DFT results

Within WC, monoclinic LaSc₂Rh₉ (100) in C2/m (4.2 Å film) is found to have a workfunction of 4.21 eV.